First-principles data

| crystal | symmetry | case | functional | result |
|---|---|---|---|---|
| zincblende Si₀.₅Ge₀.₅ (110) | - | d_slab = 5.9 Å, hydrogen termination | DFT-PBE | ionisation energy 4.79 eV |
| hafnium(IV) telluride | P3̄m1, no. 164 | two-dimensional crystal, 3 ML | DFT (r2SCAN) | density of states within about 0.2 eV of the Fermi energy 0.208 states/eV per atom |
| ordered Cd₀.₅Zn₀.₅S₀.₅Se₀.₅ (112̄0) | P3m1, no. 156 | thickness t = 8.0 Å | DFT-PBEsol | EA 4.02 eV |
| Sb₂Se₂Te | - | two-dimensional crystal | DFT-PBE | ionisation energy 5.54 eV |